Calculated properties

| Compound | Space group | System | Theory | Remark | Substitution energy [eV] |
|---|---|---|---|---|---|
| Zr4SnS8 | R-3m | tantalum-on-zirconium substitution (site 1 of 2), 1 in 8 | SG4 | doubtful: it includes the strain energy of another functional's geometry | 2.0 |
| Au5Sn | R32 | beryllium-on-tin substitution, 1 in 4 | BEEF-vdW | doubtful: it includes the strain energy of another functional's geometry | 0.7 |
| MgCd3Zn2Se6 | Cm | sulfur-on-selenium substitution (site 4 of 6), 1 in 18 | DFT-r2SCAN | - | -0.2 |
| InGaPAs | P2 | lead-on-indium substitution (site 1 of 2), 1 in 6 | r²SCAN+rVV10 | doubtful: it includes the strain energy of another functional's geometry | 1.6 |
| FrAlGe | P4/nmm | arsenic-on-germanium substitution, 1 in 8 | r²SCAN-L | doubtful: it includes the strain energy of another functional's geometry | -0.8 |
| MgNiN | P42/mmc | manganese-on-magnesium substitution, 1 in 8 | PET-OMat-S (machine-learned potential) | - | 1.1 |
| PbSnSSe | Cm | phosphorus-on-selenium substitution (next to 2 Pb and 3 Sn), 1 in 6 | SevenNet-0 (machine-learned potential) | doubtful: it includes the strain energy of another functional's geometry | 1.0 |
| TiNb2Ga4 | I4/mmm | hafnium-on-titanium substitution, 1 in 4 | DFT-r2SCAN | - | -0.6 |
| Ga3Al3P5Sb | Cm | germanium-on-aluminum substitution (site 1 of 3), 1 in 9 | DFT-r2SCAN | - | 2.3 |
| In3AlAs2Sb2 | C2 | Zn substituting for Al, 1 in 5 | DFT-r2SCAN | - | 0.8 |
| Sc5Co2Au | Fmmm | copper-on-gold substitution, 1 in 4 | DFT (LDA) | doubtful: it includes the strain energy of another functional's geometry | 1.6 |
| LaFBrI | R3m | S substituting for I, 1 in 7 | r²SCAN+D4 | - | 2.2 |